DFT results

An ordered monolayer of the thiol C6H6S (R-SH → RS* + ½ H2, R = phenyl) on bare TiC(100) (4.29 molecules per nm², 2 per cell) was studied in optB88-vdW on rev-vdW-DF2 geometries (remark: not checked against measurements; noisy by about 0.05 eV), where its substrate work function before coating equals 4.69 eV. Within BEEF-vdW on rev-vdW-DF2 geometries, an ordered monolayer of the phosphonic acid C18H39O3P (R-PO(OH)2 → RPO3* + H2, R = octadecyl) on clean Al(111) single-crystal surface (4.84 molecules per nm², 1 per cell) (remark: not checked against measurements) is found to have a substrate work function before coating of 4.32 eV. An ordered monolayer of the amine C18H39N (R-NH2 → RNH2*, R = octadecyl) on clean Cu(110) single-crystal surface (4.46 molecules per nm², 2 per cell) was studied in optB88-vdW on rev-vdW-DF2 geometries (remark: not checked against measurements; noisy by about 0.05 eV), where its substrate work function before coating equals 4.74 eV. An ordered monolayer of the sulfonic acid C6H6O3S (R-SO3H → RSO3* + ½ H2, R = phenyl) on bare (110) surface of NiAl (3.46 molecules per nm², 2 per cell) was studied in optB88-vdW on rev-vdW-DF2 geometries (remark: not checked against measurements; noisy by about 0.05 eV), where its substrate work function before coating equals 4.89 eV. An ordered monolayer of the alcohol C10H5F17O (R-OH → RO* + ½ H2, R = 1H,1H,2H,2H-perfluorodecyl) on bare Ir(111) (2.24 molecules per nm², 1 per cell) was studied in BEEF-vdW on rev-vdW-DF2 geometries (remark: not checked against measurements), where its substrate work function before coating equals 5.72 eV. An ordered monolayer of the phosphonic acid C4H11O3P (R-PO(OH)2 → RPO3* + H2, R = butyl) on bare Au(111) (3.43 molecules per nm², 1 per cell) was studied in optB88-vdW on rev-vdW-DF2 geometries (remark: not checked against measurements; noisy by about 0.05 eV; without the herringbone reconstruction), where its substrate work function before coating equals 5.47 eV. An ordered monolayer of the alkyne C6H10 (R-C≡CH → RCC* + ½ H2, R = butyl) on clean Ta(110) single-crystal surface (5.21 molecules per nm², 2 per cell) was studied in optB88-vdW on rev-vdW-DF2 geometries (remark: not checked against measurements; noisy by about 0.05 eV), where its substrate work function before coating equals 4.99 eV.